First-principles data

[PBEsol] Cs2PbCrCl6 (cesium lead chromium chloride) in I4/m, Bi_Pb defect, 1 in 4: energy of substitution = 1.2 eV
[HSE06] SrCrO4 in I41/a, W substituting for Cr, 1 in 4: energy of substitution = -2.8 eV
[MACE-MPA-0 (machine-learned potential)] epsilon-Co3N, Se_N defect, 1 in 6: energy of substitution = 2.3 eV
[HSE06] CrTa2NbC4 (chromium tantalum niobium carbide) in R3m, Mn_Nb defect, 1 in 4 (remark: doubtful: it includes the strain energy of another functional's geometry): energy of substitution = 2.8 eV
[PBEsol] MgVO3 (magnesium vanadium oxide) in Cmcm, Ge_Mg defect, 1 in 8: energy of substitution = 4.2 eV
[PBEsol] In6AlP3As4 in Cm, Sn_As defect (site 4 of 4), 1 in 12: energy of substitution = 0.3 eV
[LDA] Cu2ZnSiSe4 in Pmn21, Pb substituting for Si, 1 in 4 (remark: doubtful: it includes the strain energy of another functional's geometry): energy of substitution = 1.1 eV
[vdW-DF2] Zr3Ti3NiSb2 in P31m, Ag substituting for Ti, 1 in 9 (remark: doubtful: it includes the strain energy of another functional's geometry): energy of substitution = 0.7 eV
[vdW-DF2] perovskite YTiO3, Cl_O defect (5-fold site), 1 in 24 (remark: doubtful: it includes the strain energy of another functional's geometry): energy of substitution = 5.0 eV
[AM05] Co4N (cobalt nitride) in Pm-3m, Ir_Co defect (12-fold site), 1 in 32 (remark: doubtful: it includes the strain energy of another functional's geometry): energy of substitution = 0.5 eV
[SevenNet-l3i5 (machine-learned potential)] Zr-Nb-Co compound ZrNbCo4 in F-43m, Ta_Zr defect, 1 in 4: energy of substitution = 0.1 eV
[PBEsol] Ta3WCo8 in P3m1, Ti substituting for Ta (next to 12 Co, 1 Ta and 3 W), 1 in 9: energy of substitution = -0.1 eV
[SCAN+rVV10] LaNiSiN in P4/nmm, P_N defect, 1 in 8 (remark: doubtful: it includes the strain energy of another functional's geometry): energy of substitution = 2.0 eV
[PBEsol] IrSn in P-3m1, Ti substituting for Sn, 1 in 18: energy of substitution = -0.1 eV
[HSE06] Ge in P43212, Co_Ge defect (site 1 of 2), 1 in 48: energy of substitution = 2.5 eV
[MACE-MPA-0 (machine-learned potential)] Sc-Ag-Cu-Zn compound Sc4AgCu2Zn in R-3m, Pt_Cu defect, 1 in 8: energy of substitution = -2.2 eV
[rVV10] Nb2W2S5Te3 in Pm, V substituting for Nb (4-fold site), 1 in 4: energy of substitution = 0.5 eV
[PET-OMat-S (machine-learned potential)] L12 VPt3, Nb_V defect, 1 in 8: energy of substitution = -0.5 eV
[TM] AlB2P3 in P3m1, Si_P defect (site 4 of 6), 1 in 18 (remark: doubtful: it includes the strain energy of another functional's geometry): energy of substitution = 1.6 eV
[r2SCAN] tetragonal InTe in I4/mcm, Nb substituting for In (10-fold site), 1 in 16 (remark: doubtful: the cell's symmetry or starting geometry may have kept it from a lower structure): energy of substitution = 3.3 eV
[PBEsol] Nb-Cr-Fe compound Nb2Cr3Fe in R-3m, Ti_Nb defect, 1 in 8: energy of substitution = -0.3 eV
[r2SCAN] hexagonal GaTe in P63/mmc, Ir_Te defect, 1 in 16 (remark: doubtful: it includes the strain energy of another functional's geometry): energy of substitution = 3.2 eV
[PBEsol] MoP2 (molybdenum phosphide) in Cmc21, Pd_Mo defect, 1 in 12: energy of substitution = 2.2 eV
[r2SCAN] Ti4GaSiC2 in P-6m2, Hg substituting for Ga, 1 in 4: energy of substitution = 0.9 eV